At the ωB97X-D3(BJ) level, the gas-phase adduct of In(CH3)F2 with HF preceding protonolysis to InF3 and CH4 (singlet) shows a hydrogen–carbon distance for the bond that the reaction forms of 3.78 Å and a Mayer bond order of the new H–C bond made by the reaction of 0.00. According to RPBE//rev-vdW-DF2, SiH3SiH2 adsorbed on Si-terminated CoSi2(111) precovered with 2.7 Me-amd per nm² (1.49 nm² cell, Me-amd: N,N'-dimethylacetamidinate) (remark: the same calculation in rev-vdW-DF2 missed its lab check on clean surfaces; the layer rearranges into a higher form than its reference, and a lower one may exist; the layer has a lower arrangement that the search missed) has a formation energy (reference species: SiH4(g), H2(g)) of 0.75 eV.